{"formula": "AgHF2 (silver hydrogen fluoride)", "sg": "R-3m", "case": "neutral F vacancy, 52-atom supercell", "xc": "HSE06", "net μ_spin per cell [Bohr magnetons]": 1, "largest on-site spin moment [Bohr magnetons]": 0.132}
{"formula": "GaAlB2N4", "sg": "R3m", "case": "Cd substituting for Ga, 1 in 4", "xc": "LDA", "remark": "doubtful", "net μ_spin per cell [Bohr magnetons]": 0.343, "largest on-site spin moment [Bohr magnetons]": 0.038}
{"formula": "Mg2CdZnO4", "sg": "P4/mmm", "case": "N-for-O substitution (next to 2 Cd and 4 Mg), 1/16 substitution", "xc": "LDA", "remark": "doubtful", "net μ_spin per cell [Bohr magnetons]": 0.228, "largest on-site spin moment [Bohr magnetons]": 0.060}
{"formula": "Sn4S5Se3", "sg": "R3m", "case": "Ga-for-Sn substitution (next to 4 S and 2 Se), with 12.5% gallium", "xc": "PBEsol", "remark": "doubtful", "net μ_spin per cell [Bohr magnetons]": 0.917, "largest on-site spin moment [Bohr magnetons]": 0.115}
{"formula": "BiVP2Br2", "sg": "Pm", "case": "neutral Br vacancy (2-fold site), 24-atom supercell", "xc": "HSEsol", "net μ_spin per cell [Bohr magnetons]": 2.99, "largest on-site spin moment [Bohr magnetons]": 1.391}
{"formula": "Hf3ZrO8", "sg": "Pmm2", "case": "Bi substituting for Hf (site 1 of 2), 1 in 6", "xc": "PBEsol", "net μ_spin per cell [Bohr magnetons]": 0.966, "largest on-site spin moment [Bohr magnetons]": 0.120}
{"formula": "Cd4MnTe5", "sg": "I-4", "case": "neutral Te vacancy (next to 4 Cd), 30-atom supercell", "xc": "PBE", "net μ_spin per cell [Bohr magnetons]": 15, "largest on-site spin moment [Bohr magnetons]": 4.648}
{"formula": "spinel Sc2MnSe4", "case": "neutral Se vacancy, 28-atom supercell", "xc": "r²SCAN", "remark": "doubtful: the moment doesn't fit the electron count, so bands are partly filled on this k-mesh", "net μ_spin per cell [Bohr magnetons]": 18.44, "largest on-site spin moment [Bohr magnetons]": 4.381}